With DFT-PBEsol, we obtain for the band of the O-H stretch of hydrogen-bonded OH bonded to Si (one mode per cell) at the reacting site after the step O-H* + RuCp2 → O-Ru(C5H5)* + CpH on α-cristobalite SiO2(101) with 4.9 single silanols per nm² (1.6 nm² cell) (remark: not checked against measurements; the product may have lower forms; rough, from few k-points) an IR intensity per cell summed over both in-plane directions of 1400 km/mol.

Calculations on the band of the O-H stretch of OH bonded to Hf (one mode per cell) at the reacting site after the step (O)2HfCl2* + H2O → (O)2HfCl(OH)* + HCl (earlier: HfCl4 binds at O-H and loses Cl as HCl, then the grafted group loses Cl as HCl to another O-H) on hydroxylated (-111)-oriented monoclinic HfO2 surface with 2.3 × 10¹⁴ terminal and 2.3 × 10¹⁴ bridging OH per cm² (1.3 nm² cell) with rev-vdW-DF2 (remark: not checked against measurements; the product may have lower forms) yield an integrated IR absorption intensity per cell, polarised along the surface normal of 10 km/mol.

With DFT-PBEsol, we obtain for the band of the bend of SiH bonded to Si (mixed with the bend of SiH bonded to three Si; one mode per cell) at the reacting site after the step SiH3* → SiH* + H2(g) (at two bonded surface atoms (Si-SiH3 and Si-H)) on Si(110) surface with all other sites capped by H (1.3 nm² cell) (remark: not checked against measurements; the product may have lower forms) an integrated IR absorption intensity per cell, polarised along the surface normal of 0.0 km/mol.

With DFT-PBEsol, we obtain for the band of the rock of CH3 bonded to C (mixed with the C-C stretch of CH2 bonded to C and Si; C-C stretch of CH3 bonded to C; the lower in wavenumber of 2 such; one mode per cell) at the reacting site after the step N-H* + Si(nPr)Cl3 → N-Si(nPr)Cl2* + HCl on β-Si3N4(0001) functionalized with NH2 at 6.0/nm² and NH at 6.0/nm² (1.5 nm² cell) (remark: not checked against measurements; the product may have lower forms) an integrated IR absorption intensity per cell, polarised along the surface normal of 0.0 km/mol.